Simulation summary

SevenNet-0 (machine-learned potential) run on LiSmS₂ (space group R3̄m) finished: atomic volume = 21.6 Å^3/atom